First-principles data

- rhombohedral Pd3Ca2Ge (space group R-3m), (11-20) top surface, current along [1-10-1], single crystal with fully diffuse surfaces: r2SCAN + a Boltzmann size-effect model (remark: not checked against measurements; its bulk resistivity comes from a calculation that missed its lab check) square-wire resistivity at 295 K (5 nm wide) 43.8 μΩ cm, square-wire resistivity at 295 K (10 nm wide) 28.2 μΩ cm, square-wire resistivity at 295 K (20 nm wide) 20.2 μΩ cm
- LiPt (space group P-6m2), averaged over orientations, single crystal with fully diffuse surfaces: PBEsol + a Boltzmann size-effect model (remark: not checked against measurements; its bulk resistivity comes from a calculation that missed its lab check) square-wire resistivity at 295 K (5 nm wide) 37.7 μΩ cm, square-wire resistivity at 295 K (10 nm wide) 22.0 μΩ cm, square-wire resistivity at 295 K (20 nm wide) 14.0 μΩ cm, square-wire resistivity at 295 K (50 nm wide) 9.12 μΩ cm
- tetragonal Pd5MgP (space group P4/mmm), (101) top surface, current in that plane and perpendicular to [010], single crystal with fully diffuse surfaces: r2SCAN + a Boltzmann size-effect model (remark: not checked against measurements; its bulk resistivity comes from a calculation that missed its lab check) square-wire resistivity at 295 K (5 nm wide) 41.2 μΩ cm, square-wire resistivity at 295 K (10 nm wide) 25.3 μΩ cm, square-wire resistivity at 295 K (20 nm wide) 17.2 μΩ cm
- orthorhombic Ni4YSi (space group Cmmm), (110) top surface, current in that plane and perpendicular to [001], single crystal with fully diffuse surfaces, with the a axis shorter than b: r2SCAN + a Boltzmann size-effect model (remark: not checked against measurements; its bulk resistivity comes from a calculation that missed its lab check) square-wire resistivity at 295 K (5 nm wide) 31.1 μΩ cm, square-wire resistivity at 295 K (10 nm wide) 22.3 μΩ cm, square-wire resistivity at 295 K (20 nm wide) 17.9 μΩ cm